Computed values

When the band of the scissor of CH2 bonded to C and N (mixed with the antisymmetric deformation of CH3 bonded to C; antisymmetric deformation of CH3 bonded to N; the lower in wavenumber of 2 such; one mode per cell) at the reacting site before the step O-H* + (O)2Hf(NEtMe)2* → (O)3Hf(NEtMe)* + HNEtMe (earlier: Hf(NEtMe)4 binds at O-H and loses NEtMe as HNEtMe, then the grafted group loses NEtMe as HNEtMe to another O-H) on amorphous SiO2 with 4.1 OH/nm² (cell area 1.5 nm²) is calculated with r2SCAN+rVV10 (remark: such values missed their lab check in r2SCAN+rVV10; one small patch, and a learned potential made the glass), the harmonic wavenumber is 1465 cm-1 and the harmonic wavenumber with D in place of H is 1055 cm-1.